| Compound | Case | Functional | BE(Si 2p3/2) relative to E<sub>vac</sub> of the surface prior to adsorption (single-line experimental calibration) [eV] | XPS chemical shift of Si 2p3/2 from the substrate component [eV] |
|---|---|---|---|---|
| bare Si(100), with buckled dimers (p(2×2)) | surface Si atom (bonded to 3 Si, and to O of the adsorbate; 0.4 Å below the adsorbate-free surface's top heavy atom) beside intact adsorbed acetone, coverage 0.85 per nm² | HSE06 ΔSCF on r2SCAN+rVV10 geometries | 104.67 | 0.38 |